Calculated properties

Q: What does GGA-PBEsol give for Zr2TiGe2C2 in No. 164?
A: The ρ_calc is 6.38 g cm⁻³, the energy above the convex hull of competing phases is 117 meV per atom and the density of states at the Fermi level is 0.24 per eV per atom.

Task: estimate the r2SCAN+U result for Fe2VO4(AsO4) in No. 59.
Answer: ρ_calc 4.28 g cm⁻³ and energy above the convex hull of competing phases 4 meV per atom

Task: estimate the r²SCAN result for Pb2Pd2O7 in No. 227.
Answer: ρ_calc 8.94 g cm⁻³, energy above the convex hull of competing phases 12 meV per atom, cohesive energy of the solid 3.83 eV atom⁻¹ and density of states at the Fermi level 0.28 per eV per atom

Task: estimate the r²SCAN result for InMo3O6 in No. 189.
Answer: ρ_calc 5.56 g cm⁻³, energy above the convex hull of competing phases 130 meV per atom, cohesive energy of the solid 5.40 eV atom⁻¹ and density of states at the Fermi level 0.35 per eV per atom

Q: What does r²SCAN give for Tl2ReO5 in P3?
A: The ρ_calc is 7.24 g cm⁻³ and the cohesive energy of the solid is 4.63 eV atom⁻¹.

Task: estimate the r²SCAN result for LaOsIrB2 in No. 43.
Answer: ρ_calc 11.73 g cm⁻³, energy above the convex hull of competing phases -23 meV per atom, cohesive energy of the solid 7.03 eV atom⁻¹ and density of states at the Fermi level 0.23 per eV per atom

Task: estimate the r²SCAN result for Nb2F5 in Im-3m.
Answer: ρ_calc 5.07 g cm⁻³, energy above the convex hull of competing phases -140 meV per atom and cohesive energy of the solid 5.46 eV atom⁻¹
Experiment gives Nb2F5 (Im-3m) a density of 4.91 g/cm³ (cubic).

Task: estimate the r²SCAN result for CdBeSe2 in No. 33.
Answer: ρ_calc 5.22 g cm⁻³, energy above the convex hull of competing phases 26 meV per atom and cohesive energy of the solid 3.31 eV atom⁻¹

Q: What does r²SCAN give for FeCo4Ga5 in No. 123?
A: The ρ_calc is 8.93 g cm⁻³, the energy above the convex hull of competing phases is 75 meV per atom, the cohesive energy of the solid is 3.92 eV atom⁻¹ and the density of states at the Fermi level is 0.23 per eV per atom.

Q: What does GGA-PBEsol give for LiZr3Ni2N in No. 227?
A: The ρ_calc is 6.83 g cm⁻³, the energy above the convex hull of competing phases is 116 meV per atom and the density of states at the Fermi level is 0.53 per eV per atom.

Q: What does r²SCAN give for NiRhCu2ZnAl3 in R3m?
A: The ρ_calc is 7.15 g cm⁻³, the cohesive energy of the solid is 4.30 eV atom⁻¹ and the density of states at the Fermi level is 0.281 per eV per atom.

Task: estimate the r²SCAN result for Pd2Pt2Be3 in No. 139.
Answer: ρ_calc 12.66 g cm⁻³, energy above the convex hull of competing phases 39 meV per atom, cohesive energy of the solid 5.05 eV atom⁻¹ and density of states at the Fermi level 0.22 per eV per atom

Task: estimate the r2SCAN+rVV10 result for Ba2Y9B12 in No. 150.
Answer: ρ_calc 4.72 g cm⁻³, energy above the convex hull of competing phases 105 meV per atom, cohesive energy of the solid 5.59 eV atom⁻¹ and density of states at the Fermi level 0.51 per eV per atom

Task: estimate the r2SCAN+rVV10 result for Zn2BeS3 in No. 9.
Answer: ρ_calc 3.73 g cm⁻³, energy above the convex hull of competing phases 12 meV per atom and cohesive energy of the solid 3.80 eV atom⁻¹

Task: estimate the r²SCAN result for Pd2Be in No. 139.
Answer: ρ_calc 9.92 g cm⁻³, energy above the convex hull of competing phases -16 meV per atom, cohesive energy of the solid 4.50 eV atom⁻¹ and density of states at the Fermi level 0.30 per eV per atom

Q: What does r²SCAN give for Ba2AlNbO6 (barium aluminum niobate) in No. 194?
A: The ρ_calc is 6.22 g cm⁻³, the energy above the convex hull of competing phases is 23 meV per atom and the cohesive energy of the solid is 6.33 eV atom⁻¹.

Q: What does r²SCAN give for CaZrO3 (calcium zirconate) in No. 148?
A: The ρ_calc is 4.36 g cm⁻³ and the cohesive energy of the solid is 6.84 eV atom⁻¹.
As measured, CaZrO3 (perovskite type, Pnma) has a density of 4.621 g/cm³ (X-ray cell volume).

Task: estimate the r²SCAN result for BaPd2P2 in No. 123.
Answer: ρ_calc 6.53 g cm⁻³, energy above the convex hull of competing phases -6 meV per atom, cohesive energy of the solid 4.31 eV atom⁻¹ and density of states at the Fermi level 0.20 per eV per atom

Q: What does r2SCAN+rVV10 give for Cs2LiAlAsP in No. 64?
A: The ρ_calc is 4.11 g cm⁻³, the energy above the convex hull of competing phases is 14 meV per atom and the cohesive energy of the solid is 3.04 eV atom⁻¹.

Q: What does r²SCAN give for SrIrTlH6 in No. 216?
A: The ρ_calc is 6.82 g cm⁻³ and the cohesive energy of the solid is 3.19 eV atom⁻¹.

Q: What does r²SCAN give for NaP (sodium monophosphide) in No. 19 (no spin)?
A: The ρ_calc is 2.11 g cm⁻³ and the cohesive energy of the solid is 2.74 eV atom⁻¹.

Q: What does r²SCAN give for Fe2Co in P-3m1?
A: The ρ_calc is 8.23 g cm⁻³, the energy above the convex hull of competing phases is -1 meV per atom, the cohesive energy of the solid is 4.85 eV atom⁻¹ and the density of states at the Fermi level is 0.27 per eV per atom.

Q: What does r2SCAN+rVV10 give for SbAsS3 in No. 62?
A: The ρ_calc is 4.11 g cm⁻³, the energy above the convex hull of competing phases is 36 meV per atom and the cohesive energy of the solid is 3.23 eV atom⁻¹.
In the lab, SbAsS3 (getchellite, P21/c) shows a density of 3.92 g/cm³.

Task: estimate the r²SCAN result for Ti2NbAu2B4 in No. 11.
Answer: ρ_calc 9.82 g cm⁻³, energy above the convex hull of competing phases 75 meV per atom, cohesive energy of the solid 6.00 eV atom⁻¹ and density of states at the Fermi level 0.39 per eV per atom